Formula & Space group & System & Method & Remark & Maximum zone-center phonon frequency (no LO-TO splitting) [cm-1] \\
\hline
anti-CdI2-type Ti2O & P-3m1 & -1% uniaxial strain along [1-100] & HSE06 & without LO-TO splitting & 508 \\